formula, symmetry, system, method, remark, substitution energy E_sub [eV]
K2CdTiO4, I-4, "Zr substituting for Ti, 1 in 4", DFT (PBEsol), -, 0.04
monoclinic In₅Ga₂P₂As₅, Cm, "germanium on the phosphorus site (GeP) (next to 1 Ga and 3 In), 1 out of 6", r2SCAN meta-GGA, -, 1.64
rhombohedral BiAlO3, R3c, "Ga substituting for Bi, 1 in 8", r2SCAN meta-GGA, -, 0.10
Pt2CuAl, P4/mmm, "Ni substituting for Cu, 1 in 8", r2SCAN+rVV10, -, 0.18
monoclinic BaYF₅, C2/c, "lanthanum on the yttrium site (LaY), 1 out of 4", DFT (PBEsol), -, 0.30
monoclinic ordered Mg₁.₅Zn₀.₅SnO₃, Pm, "lead on the tin site (PbSn) (site 1 of 2), 1 out of 4", PET-OMAD-S+D3(BJ) (machine-learned potential), -, 0.32
hexagonal LuCo₃B₂, P6/mmm, "zirconium on the lutetium site (ZrLu), 1 out of 6", OFR2, doubtful: it includes the strain energy of another functional's geometry, -0.30
rhombohedral Cd₇Se₆Te, R3m, "silver on the cadmium site (AgCd) (site 5 of 7), 1 out of 21", HSE06 hybrid DFT, -, 2.17
trigonal ordered Mg₀.₂₅Zn₀.₇₅S₀.₆₂₅Se₀.₃₇₅, P3m1, "aluminum on the zinc site (AlZn) (site 3 of 6), 1 out of 18", HSE06 hybrid DFT, doubtful: it includes the strain energy of another functional's geometry, 1.36
orthorhombic Ru₂Co₃NiAl₆, Pmmm, "gallium on the aluminum site (GaAl) (next to 6 Al, 4 Co, 2 Ni and 2 Ru), 1 out of 12", PET-OMat-S (machine-learned potential), -, 0.66
trigonal Pd₂Si, P31m, "scandium on the palladium site (ScPd) (4-fold site), 1 out of 18", MACE-MPA-0 (machine-learned potential), -, 0.52
ZrReSe₄, -, "indium on the rhenium site (InRe) in a sheet, 1 out of 6", HSE06 hybrid DFT, doubtful: it includes the strain energy of another functional's geometry, -0.03
1T-ZrTe₂, -, "barium on the zirconium site (BaZr), 1 out of 9", HSE06 hybrid DFT, doubtful: it includes the strain energy of another functional's geometry, 1.64
orthorhombic Cu₂ZnSiSe₄, -, "manganese on the silicon site (MnSi), 1 out of 4", HSE06 hybrid DFT, -, 0.80
hexagonal Fe₅Ge₃, P6₃/mcm, "cobalt on the iron site (CoFe) (8-fold site), 1 out of 20", r2SCAN meta-GGA, -, -0.05
hexagonal Sc₄SbS₃, P6₃/mmc, "manganese on the antimony site (MnSb), 1 out of 6", HSE06 hybrid DFT, doubtful, 2.43
tetragonal Ge₃N₄, I4₁/amd, "molybdenum on the germanium site (MoGe) (6-fold site), 1 out of 12", r2SCAN meta-GGA, -, 0.82
SrP3, C2/m, "As substituting for P (site 2 of 4), 1 in 24", DFT-LDA, doubtful: it includes the strain energy of another functional's geometry, 0.33
orthorhombic ordered HgS₀.₂₅Se₀.₇₅, Pmn2₁, "chlorine on the selenium site (ClSe) (site 1 of 2), 1 out of 12", MACE-MPA-0 (machine-learned potential), -, -0.50
Pt5Pd2Zn, Pbam, "Fe substituting for Pd, 1 in 8", DFT (PBEsol), -, -0.45
tetragonal HfNi₂Si₂, I4/mmm, "ruthenium on the hafnium site (RuHf), 1 out of 5", optPBE-vdW, -, 2.81
tetragonal HfNbO₄, P-42₁m, "phosphorus on the oxygen site (PO) (next to 2 Hf and 1 Nb), 1 out of 16", HSE06 hybrid DFT, "doubtful: the run may have ended in a false, metastable or unconverged electronic or spin state", 5.68
Zn2SeTe, Cm, "Bi substituting for Te (site 2 of 3), 1 in 9", HSE06 hybrid DFT, doubtful: it includes the strain energy of another functional's geometry, 2.43
NiAs-type AlAs, P63/mmc, "Pb substituting for Al, 1 in 18", SCAN, doubtful: it includes the strain energy of another functional's geometry, 1.99